Task: estimate the GGA-PBEsol result for rock-salt nickel(II) oxide (under biaxial strain of -1.6% in the (110) plane) (remark: not the ground state).
Answer: net moment 0.8 μB/atom

Q: What does PBE+D3(BJ) give for trigonal vanadium diselenide in P-3m1 (remark: doubtful)?
A: The net moment is 0.1 μB/atom.

Q: What does WC give for rhombohedral BiRuFe2O6 in R3?
A: The net moment is 0.1 μB/atom.

Task: estimate the GGA-PBE result for rhombohedral MgMn4S6 in R-3 ((0001) in-plane biaxial strain of -3.6%, no out-of-plane cell relaxation).
Answer: net moment 0.0 μB/atom

Task: estimate the rVV10 result for trigonal WVS2Te2 in P3m1 (in the WMoS2Te2 lattice).
Answer: net moment 0.1 μB/atom

Q: What does revTPSS give for cubic CoPb2TeO6 in Fm-3m (remark: not the ground state)?
A: The net moment is 0.3 μB/atom.

Q: What does GGA-PBE give for Y4Co3Ga16 in P4/mmm?
A: The net moment is 0.0 μB/atom.

Task: estimate the WC result for monoclinic Co3ZnF8 in P2/m (-1.5% uniaxial deformation along [010]).
Answer: net moment 0.8 μB/atom

Q: What does r²SCAN give for orthorhombic MoFeB in Fmmm?
A: The net moment is 0.0 μB/atom.

Q: What does r2SCAN+rVV10 give for tetragonal Ba2ZrRuO6 in P4/mmm?
A: The net moment is 0.2 μB/atom.

Q: What does GGA-PBEsol give for rhombohedral Bi2FeAlO6 in R3 (+4.5% shear, axes [1-100] and [0001])?
A: The net moment is 0.5 μB/atom.

Q: What does GGA-PBEsol give for rhombohedral MnCo3Ni in R3m (pressure: 4 GPa)?
A: The net moment is 0.8 μB/atom.

Q: What does LDA give for hexagonal TiNiTl in P-62m?
A: The net moment is 0.0 μB/atom.

Q: What does vdW-DF-cx give for monoclinic nickel phosphorus trisulfide in C2/m ((001) in-plane biaxial strain of +3%, no out-of-plane cell relaxation)?
A: The net moment is 0.0 μB/atom.

Task: estimate the optB86b-vdW result for rhombohedral MgFeO2 in R-3m (+2% uniaxial deformation along [1-100]).
Answer: net moment 1.0 μB/atom

Q: What does GGA-PBE give for cubic iron in Im-3m (initial structure: BCC)?
A: The net moment is 2.0 μB/atom.
Experiment gives Fe (Im-3m) a saturation moment per atom of 2.221 μB.